First-principles data

| compound | case | theory | remark | mean H-P ICOHP for added H bonded to 1 P [eV] | avg. H-P bond order from ICOBI, added H on 1 P |
|---|---|---|---|---|---|
| initially bare InP(110), after adsorbing 5.4 H per nm² | 1.47 nm² cell | r²SCAN+rVV10 | from a provisional projection | -6.39 | 0.96 |